DFT results

rev-vdW-DF2 predicts that Mo(CH2CHCHCH2)3(g) + 8 O3(g) → Mo(s) + 12 CO2(g) + 9 H2(g) (remark: this method missed its lab check, putting depositions too far uphill) has a reaction energy without zero-point or thermal corrections of -58.83 eV, a reaction free energy at 200 °C with each gas at 1 bar of -67.31 eV, a reaction free energy at 300 °C with each gas at 1 bar of -68.83 eV and a reaction free energy at 400 °C with each gas at 1 bar of -70.35 eV.

r²SCAN+rVV10//rev-vdW-DF2 predicts that the reaction 2/3 Ru3(CO)12(g) + 3/2 Si2H6(g) → Ru2Si3(s) + 8 CO(g) + 9/2 H2(g) (remark: this method missed its lab check, putting depositions too far uphill) has a reaction energy without zero-point or thermal corrections of 3.01 eV, a reaction free energy at 200 °C with each gas at 1 bar of -4.05 eV, a reaction free energy at 300 °C with each gas at 1 bar of -5.38 eV and a reaction free energy at 400 °C with each gas at 1 bar of -6.70 eV.

r²SCAN+rVV10//rev-vdW-DF2 gives the reaction Rh(EtCp)(CO)2(g) + 37/2 O3(g) → Rh(s) + 7 CO2(g) + 2 CO(g) + 37/2 O2(g) + 9/2 H2O(g) (remark: this method missed its lab check, putting depositions too far uphill) a reaction energy without zero-point or thermal corrections of -69.62 eV, a reaction free energy at 200 °C with each gas at 1 bar of -77.98 eV, a reaction free energy at 300 °C with each gas at 1 bar of -79.77 eV and a reaction free energy at 400 °C with each gas at 1 bar of -81.51 eV.

optB88-vdW//rev-vdW-DF2 predicts that the reaction Ir(acac)(CO)2(g) + 3 HCOOH(g) → Ir(s) + 10 CO(g) + 13/2 H2(g) (acac: acetylacetonate) (remark: this method missed its lab check, putting depositions too far uphill) has a reaction energy without zero-point or thermal corrections of 11.29 eV, a reaction free energy at 200 °C with each gas at 1 bar of 1.08 eV, a reaction free energy at 300 °C with each gas at 1 bar of -0.65 eV and a reaction free energy at 400 °C with each gas at 1 bar of -2.40 eV.

RPBE//rev-vdW-DF2 gives the reaction TaCl5(g) + 9 SiH2I2(g) → TaSi2(s) + 9/2 SiI4(g) + 5/2 SiCl2(g) + 9 H2(g) (remark: this method missed its lab check, putting depositions too far uphill) a reaction energy without zero-point or thermal corrections of 2.77 eV, a reaction free energy at 200 °C with each gas at 1 bar of -0.27 eV, a reaction free energy at 300 °C with each gas at 1 bar of -0.82 eV and a reaction free energy at 400 °C with each gas at 1 bar of -1.39 eV.

RPBE//rev-vdW-DF2 gives the net ALD reaction MoCl5(g) + 13/2 SiH2Cl2(g) → MoSi2(s) + 13/2 H2(g) + 9/2 SiCl4(g) (remark: this method missed its lab check, putting depositions too far uphill) a reaction energy without zero-point or thermal corrections of -4.03 eV, a reaction free energy at 200 °C with each gas at 1 bar of -5.20 eV, a reaction free energy at 300 °C with each gas at 1 bar of -5.39 eV and a reaction free energy at 400 °C with each gas at 1 bar of -5.59 eV.

rev-vdW-DF2 gives the reaction Ru(EtCp)2(g) + 14 O2(g) → Ru(s) + 14 CO2(g) + 9 H2(g) (remark: this method missed its lab check, putting depositions too far uphill) a reaction energy without zero-point or thermal corrections of -54.26 eV, a reaction free energy at 200 °C with each gas at 1 bar of -59.84 eV, a reaction free energy at 300 °C with each gas at 1 bar of -60.74 eV and a reaction free energy at 400 °C with each gas at 1 bar of -61.67 eV.

optB88-vdW//rev-vdW-DF2 gives PtCl2(CO)2(g) + 2 SiH4(g) → PtSi(s) + SiCl2(g) + 2 CO(g) + 4 H2(g) (remark: this method missed its lab check, putting depositions too far uphill) a reaction energy without zero-point or thermal corrections of -0.45 eV, a reaction free energy at 200 °C with each gas at 1 bar of -3.09 eV, a reaction free energy at 300 °C with each gas at 1 bar of -3.59 eV and a reaction free energy at 400 °C with each gas at 1 bar of -4.09 eV.

RPBE//rev-vdW-DF2 gives the reaction 2 Al(C2H5)3(g) + 1/2 [NiCl2]2(g) → Ni(s) + 2 Al(C2H5)2Cl(g) + C2H4(g) + C2H6(g) (remark: this method missed its lab check, putting depositions too far uphill) a reaction energy without zero-point or thermal corrections of -3.02 eV, a reaction free energy at 200 °C with each gas at 1 bar of -3.86 eV, a reaction free energy at 300 °C with each gas at 1 bar of -4.02 eV and a reaction free energy at 400 °C with each gas at 1 bar of -4.18 eV.

rev-vdW-DF2 predicts that the reaction 23/2 NiAl(s) + Ni(iPr-dad)2(g) → 5/2 Ni5Al3(s) + 4 AlN(s) + 8 C(s) + 8 CH4(g) (iPr-dad: 1,4-diisopropyl-1,4-diazabutadiene) (remark: this method missed its lab check, putting depositions too far uphill) has a reaction energy without zero-point or thermal corrections of -13.18 eV, a reaction free energy at 200 °C with each gas at 1 bar of -17.74 eV, a reaction free energy at 300 °C with each gas at 1 bar of -18.55 eV and a reaction free energy at 400 °C with each gas at 1 bar of -19.34 eV.

RPBE//rev-vdW-DF2 gives the reaction 9/2 Mo3Si(s) + Mo(PF3)6(g) → 17/4 Mo3P(s) + 7/4 MoP(s) + 9/2 SiF4(g) (remark: this method missed its lab check, putting depositions too far uphill) a reaction energy without zero-point or thermal corrections of -14.39 eV, a reaction free energy at 200 °C with each gas at 1 bar of -17.03 eV, a reaction free energy at 300 °C with each gas at 1 bar of -17.53 eV and a reaction free energy at 400 °C with each gas at 1 bar of -18.02 eV.

RPBE//rev-vdW-DF2 predicts that the overall reaction Ti(CH3)Cl3(g) + 2 SiH3CH3(g) = TiSi2(s) + 3 CH4(g) + 3 HCl(g) (remark: this method missed its lab check, putting depositions too far uphill) has a reaction energy without zero-point or thermal corrections of 0.61 eV, a reaction free energy at 200 °C with each gas at 1 bar of -0.68 eV, a reaction free energy at 300 °C with each gas at 1 bar of -0.97 eV and a reaction free energy at 400 °C with each gas at 1 bar of -1.26 eV.

r²SCAN+rVV10//rev-vdW-DF2 predicts that the reaction 7 Al(CH3CH(CH2)CH3)3(g) + Ti(N(CH3)2)4(g) → Al3Ti(s) + 4 Al(CH3CH(CH2)CH3)2(N(CH3)2)(g) + 13/2 CH3CH(CH3)CH3(g) + 13/2 CH3C(CH2)CH3(g) (remark: this method missed its lab check, putting depositions too far uphill) has a reaction energy without zero-point or thermal corrections of -1.26 eV, a reaction free energy at 200 °C with each gas at 1 bar of -7.77 eV, a reaction free energy at 300 °C with each gas at 1 bar of -9.07 eV and a reaction free energy at 400 °C with each gas at 1 bar of -10.34 eV.

optB88-vdW//rev-vdW-DF2 predicts that the reaction Sc(Me-amd)Cp2(g) + 23/4 [AlH(CH3)2]2(g) → Al3Sc(s) + 12/5 AlCp(g) + 61/10 Al(CH3)3(g) + 2 HCN(g) + 59/10 H2(g) + 47/10 CH4(g) (Me-amd: N,N'-dimethylacetamidinate) (remark: this method missed its lab check, putting depositions too far uphill) has a reaction energy without zero-point or thermal corrections of 9.52 eV, a reaction free energy at 200 °C with each gas at 1 bar of -0.38 eV, a reaction free energy at 300 °C with each gas at 1 bar of -2.26 eV and a reaction free energy at 400 °C with each gas at 1 bar of -4.12 eV.

rev-vdW-DF2 predicts that the reaction 3 Rh(CH2CHCH2)3(g) + 2 Si2H6(g) → Rh3Si4(s) + 9 CH3CHCH2(g) + 3/2 H2(g) (remark: this method missed its lab check, putting depositions too far uphill) has a reaction energy without zero-point or thermal corrections of -11.70 eV, a reaction free energy at 200 °C with each gas at 1 bar of -15.59 eV, a reaction free energy at 300 °C with each gas at 1 bar of -16.48 eV and a reaction free energy at 400 °C with each gas at 1 bar of -17.35 eV.

RPBE//rev-vdW-DF2 predicts that the reaction 1/2 Co2(CO)8(g) + 2 SiH4(g) → CoSi2(s) + 4 CO(g) + 4 H2(g) (remark: this method missed its lab check, putting depositions too far uphill) has a reaction energy without zero-point or thermal corrections of 1.40 eV, a reaction free energy at 200 °C with each gas at 1 bar of -2.27 eV, a reaction free energy at 300 °C with each gas at 1 bar of -2.96 eV and a reaction free energy at 400 °C with each gas at 1 bar of -3.65 eV.